[DD-PBE0 on HSE06 geometries] hexagonal lanthana, fluorine atom occupying an oxygen lattice site neighboring a vacant lanthanum site (F_O–Va_La), charge -3, spin 1/2, on the O site with 4 La at a mean 2.39 Å, about Cs symmetry, nucleus: O with 4 La at 2.33 to 2.43 Å, 2.43 Å from the atom with the most spin, mean of 2 alike: ¹⁷O A_iso = -2.07 MHz, axial component of the ¹⁷O hyperfine tensor, (A∥ − A_iso)/2 = -3.79 MHz, eQV_zz/h at the ¹⁷O nucleus = 1.01 MHz, site spin magnetisation (Voronoi-cell integration) = 0.070 electrons
[PW6B95-D3(BJ)//ωB97X-D3(BJ)] metathesis reaction MoF5 + TiCl4 → MoClF4 + TiCl3F in the gas phase (remark: not checked against measurements): ΔH_rxn at 298 K = -27.5 kJ/mol
[r2SCAN+rVV10] 4H-SiC(0001) passivated with one OH group per surface silicon, loss peak (mostly the O-H stretch of hydrogen-bonded OH bonded to Si) in the infrared difference spectrum (after less before, reacting groups only, field normal to the surface, 20 cm-1 line width) of the step O-H* + Hf(NMe2)4 → O-Hf(NMe2)3* + HNMe2, cell area 1.0 nm² (remark: an idealized termination; the product may have lower forms): ν̃_harm = 3641 1/cm
[r²SCAN] 4H-SiC (P63mc) with Mn on 6.25% of the C sites (3.0×10²¹ cm⁻³), periodic array of neutral dopants, site beside 4 Si (hexagonal), at the undoped r2SCAN lattice, site symmetry m, no spin-orbit coupling (remark: not checked against measurements): calculated energy gap of the pure host crystal = 2.605 eV
[transition-state theory with Eckart tunneling on ωB97M-V//ωB97X-D3(BJ)] gas-phase silylation Pt(CH3)2(COD) + SiH2Cl2 → Pt(SiHCl2)(CH3)(COD) + CH4, cod: 1,5-cyclooctadiene (remark: not checked against measurements): base-10 logarithm of the limiting high-pressure rate constant k∞ in cm³ molecule⁻¹ s⁻¹ at 100 °C = -22.7, base-10 logarithm of the limiting high-pressure rate constant k∞ in cm³ molecule⁻¹ s⁻¹ at 200 °C = -21.3, base-10 logarithm of the limiting high-pressure rate constant k∞ in cm³ molecule⁻¹ s⁻¹ at 300 °C = -20.3, base-10 logarithm of the limiting high-pressure rate constant k∞ in cm³ molecule⁻¹ s⁻¹ at 400 °C = -19.7
[ωB97M-V/SMD//B3LYP-D4] cleavage of the Si–C bond in Si(OH)3-CH3, a molecular model of low-k organosilicate glass, by the F⁻ ion in water, 4 added explicit waters, c(etchant) = 1 mol/L, along the associative path (remark: this method missed its lab check): G_rel of the reactant complex (RC) at 25 °C, with the infinitely separated reactants set to zero = 12.7 kJ/mol, relative Gibbs energy of TS1 (Si-F formation, 25 °C, separated reactants taken as zero) = 51.6 kJ/mol, Gibbs free energy of the intermediate (adduct) relative to the separated reactants at 25 °C = 38.1 kJ/mol, Gibbs free energy change ΔG on going from the separated reactants to the second TS (Si–C scission and hydrogen transfer) at 25 °C = 159.3 kJ/mol, Gibbs free energy of the product complex relative to the separated reactants at 25 °C = -68.5 kJ/mol
[HSE06] HfZrO4 (space group Pc), C on O's site next to Y on Hf's site, polar orthorhombic phase, Hf and Zr in alternate (001) planes, charge 0, spin 1/2, on the O site with 2 Hf and 2 Zr at a mean 2.19 Å, about C1 symmetry, nucleus: Zr with 7 O at 1.99 to 2.28 Å, 4.54 Å from the atom with the most spin (remark: this charge is never the stable one; the isotropic part is numerically unsure by about 3 MHz; the isotropic part lacks core polarization): isotropic ⁹¹Zr HFCC = -5.76 MHz
[r2SCAN+rVV10] Hf/Ir(111) (single adatom) (remark: this method missed its lab check on barriers): adatom migration barrier for hopping in the most favorable direction = 0.458 eV
[r²SCAN] amorphous In-Ga oxide (In:Ga = 1:5), In atom (bonded to 5 O and 1 H; to 6 O without the defect; 1.93 Å from the defect) at an O vacancy holding two H (charge 0; as two H on metals; the missing O was bonded to 1 In and 2 Ga; nearest metals Ga at 1.6 Å, Ga at 2.1 Å, In at 2.4 Å, Ga at 3.2 Å and Ga at 3.6 Å) (remark: such values missed their lab check, which had only other elements; a learned potential made the glass; the sign means little, as η is near 1): ¹¹⁵In NMR quadrupolar coupling parameter C_Q = -204 MHz, EFG tensor asymmetry = 0.97
[GGA-PBEsol] silicon vacancy at the molybdenum/silicon-terminated (110) face of MoSi2 in the C11b structure, unreconstructed surface (remark: the same calculation in r2SCAN missed its lab check on pure metals' adatoms; this ideal face wouldn't be stable in equilibrium; may not be converged with the cell's size): ΔEf + ΔEm for diffusive transport along [-110], stoichiometric crystal at 300 °C = 1.95 eV, activation energy for diffusion perpendicular to [-110] (formation + migration), stoichiometric crystal at 300 °C = 1.98 eV
[r2SCAN with a full core hole] amorphous oxide of In and Zn in the atomic ratio 1:1, O atom (neighbours Zn at 2.10 Å (which has 4 O), In at 2.19 Å (5 O), Zn at 2.21 Å (5 O), In at 2.30 Å (6 O); 2.35 Å from the defect) at an O vacancy (charge +2; the missing O was bonded to 2 In and 2 Zn; nearest metals Zn at 2.1 Å, In at 2.3 Å, Zn at 2.5 Å, In at 3.0 Å and In at 3.6 Å), broadening of 1 eV, energy axis shifted so the ZnO peak matches experiment (remark: such values missed their lab check; a learned potential made the glass; includes a lasting rearrangement of the glass): O K-edge absorption threshold (taken at a cross-section of 0.25 Mb) = 531.13 eV, O K-edge XAS centroid (528–548 eV) = 537.85 eV, position of the 1st of 2 absorption peaks at the O K edge = 532.9 eV, energy of the 2nd of 2 maxima in the oxygen K-edge X-ray absorption spectrum = 539.3 eV
[PBEsol on r2SCAN+rVV10 geometries] Bi/Sc co-doped BaTiO3 perovskite (2 Bi replacing Ba and 2 Sc replacing Ti per 8 f.u.), unstressed Cm phase, single quasi-random configuration, pseudocubic frame with a ≤ b ≤ c (remark: not checked against measurements): average oxygen Born charge along a = -2.97 e, site-averaged b-axis Born effective charge of oxygen = -2.97 e, average c-axis Born charge of oxygen = -2.63 e